At the r²SCAN level, HfZn3Ga2 [P4/mmm] shows a G of 66 GPa and a Young's modulus (Y) of 163 GPa.
At the r²SCAN level, SrBC2I [P21] shows a G of 38 GPa and a Young's modulus (Y) of 88 GPa.
At the r2SCAN+rVV10 level, PbSbO2Br [Cmcm, #63] shows a G of 28 GPa and a Young's modulus (Y) of 72 GPa.
According to r²SCAN, Ba2SiP4 [I-42d, #122] has a G of 31 GPa and a Young's modulus (Y) of 77 GPa.
At the r²SCAN level, Pd3Sn7Sb2 [P-3m1, #164] shows a G of 20 GPa and a Young's modulus (Y) of 56 GPa.
According to PBE, Heusler ScPd2Sn [Fm-3m, #225] has a G of 33.6 GPa and a Young's modulus (Y) of 92 GPa.
At the r2SCAN+rVV10 level, LaCdSbO [P4/nmm, #129] shows a G of 34 GPa and a Young's modulus (Y) of 88 GPa.
According to r2SCAN+U, beta-vanadium oxyphosphate [Pnma, #62] has a G of 37.9 GPa and a Young's modulus (Y) of 91 GPa.